Computed values

1. thorium diantimonide (space group P4/nmm, no. 129): r2SCAN electron-phonon resistivity at 300 K 23 μΩ-cm